Q: What does the Bethe-Salpeter equation (on r2SCAN's bands) give for AgBiF4 (I41/amd)?
A: The binding energy of the lowest singlet exciton by the Bethe-Salpeter equation is 1.692 eV, the height of the first bright exciton above the lowest singlet is 1044 meV, the total oscillator strength of the first bright exciton is 0.49 per nm³, the best-polarised oscillator strength of the first bright exciton is 0.7 per nm³ and the height of the lowest singlet exciton above the lowest triplet is 356.4 meV.

Task: estimate the r²SCAN result for PtBe2Se3 (P-4m2).
Answer: bulk modulus 89 GPa, shear modulus 38 GPa and Young's modulus 101 GPa

Q: What does Boltzmann equation in PET-MAD, on a structure that the potential relaxed and DFT didn't give for IrSbS (Pmn21) (temperature: 300)?
A: The mean lattice thermal conductivity at 300 K by the Boltzmann equation in a learned potential is 29.08 W/(m K), the lattice thermal conductivity in its best direction at 300 K by the Boltzmann equation in a learned potential is 35.35 W/(m K), the lattice thermal conductivity in its worst direction at 300 K by the Boltzmann equation in a learned potential is 25.77 W/(m K), the ratio of the best direction's lattice thermal conductivity to the worst's at 300 K by the Boltzmann equation in a learned potential is 1.37, the mean lattice thermal conductivity with one isotope of each element at 300 K by the Boltzmann equation in a learned potential is 29.63 W/(m K) and the mean width of the phonons, as a share of their frequency, at 300 K by the Boltzmann equation in a learned potential is 0.3 %.

Task: estimate the r²SCAN result for Pd2ThB2C (I4/mmm).
Answer: density 10.04 g/cm³, energy above competing phases 81 meV/atom, cohesive energy 6.24 eV/atom and states at Fermi level 0.57 per eV per atom